DFT results

r2SCAN+D3(BJ) run on CuAgTe4O10 in P-1 finished: total magnetic moment per atom = 0.00 μB/atom
r2SCAN run on MoCo in P4/mmm, -2% (001) biaxial strain finished: volume per atom = 12.4 Å3/atom